AlSc3Ge (Pm-3m) by DFT (PBE) → lowest Γ-point phonon frequency excluding acoustic modes (imaginary reported as negative) -34.43 1/cm
HfSiO4 (Cmmm), -2% biaxial strain in the (001) plane by DFT (PBE) → lowest Γ-point phonon frequency excluding acoustic modes (imaginary reported as negative) 126.6 1/cm
PbS, atomically thin sheet, on the lattice of PbSe by DFT (PBEsol) → lowest Γ-point phonon frequency excluding acoustic modes (imaginary reported as negative) -60.72 1/cm
RhCuAl (Pmmm) by MACE-MPA-0 (machine-learned potential) → lowest Γ-point phonon frequency excluding acoustic modes (imaginary reported as negative) -105.0 1/cm
Pb3Se2Te (P-3m1), +0.75% biaxial strain in the (0001) plane by MACE-MPA-0 (machine-learned potential) → lowest Γ-point phonon frequency excluding acoustic modes (imaginary reported as negative) 29.18 1/cm
ordered Ge0.125Si0.875 (Amm2) by CHGNet 0.3.0 (machine-learned potential) → lowest Γ-point phonon frequency excluding acoustic modes (imaginary reported as negative) 96.75 1/cm
perite (BiPbO2Cl), -1% biaxial strain in the (100) plane by DFT (PBEsol) → lowest Γ-point phonon frequency excluding acoustic modes (imaginary reported as negative) 70.13 1/cm, mean high-frequency relative permittivity 6.047, direction-averaged n(0) 2.459
A15 AuZr3 (Pm-3n) by EAM (force field) → lowest Γ-point phonon frequency excluding acoustic modes (imaginary reported as negative) 42.13 1/cm
CuAu-ordered In0.5Ga0.5Sb by DFT (PBEsol) → lowest Γ-point phonon frequency excluding acoustic modes (imaginary reported as negative) 41.65 1/cm
Mo2WSi6 (C222), -2% uniaxial strain along [100] by DFT (PBEsol) → lowest Γ-point phonon frequency excluding acoustic modes (imaginary reported as negative) 170.4 1/cm
Lu8O8STe3 (P4/mmm) by MACE-MPA-0 (machine-learned potential) → lowest Γ-point phonon frequency excluding acoustic modes (imaginary reported as negative) -94.00 1/cm
cubic Rb2Se, +0.8% biaxial strain in the (110) plane by DFT (PBE) → lowest Γ-point phonon frequency excluding acoustic modes (imaginary reported as negative) 73.05 1/cm, mean high-frequency relative permittivity 3.333, direction-averaged n(0) 1.826